Simulation summary

Task: estimate the HSE06 hybrid DFT result for In<sub>4</sub>AlP<sub>4</sub>Sb [R3m, rhombohedral] (using the In<sub>4</sub>AlAs<sub>4</sub>Sb cell parameters).
Answer: calculated band gap 0.49 eV

Q: What does HSE12s give for TiPtSTe<sub>3</sub> [Pm, monoclinic]?
A: The calculated band gap is 0.00 eV.